{"formula": "Ge3Sn", "sg": "P-3m1", "xc": "PBEsol+SOC", "V/N [A^3/atom]": 26}
{"formula": "Li3GaP2O8", "sg": "C2/m", "xc": "MACE-MPA-0 (machine-learned potential)", "V/N [A^3/atom]": 10}